Computed values

K3ReF8 (#186) by r2SCAN shifted to the HSE06 gap → absorption threshold for vertical transitions at α = 1 μm⁻¹ 3.72 eV, calculated blueshift of the absorption onset from the bandgap 0.00 eV, absorption threshold for vertical transitions at α = 10 μm⁻¹ 7.14 eV, direct-transition absorption coefficient α(589 nm) 0.00 per μm, theoretical maximum power conversion efficiency of a 0.5 μm thick solar cell from direct absorption 0.2 %
SrB4O6F2 (P-1) by r²SCAN → hole effective mass at 5° from the b axis 9.2 m₀, hole eff. mass (5° from bc-plane normal) 22 m₀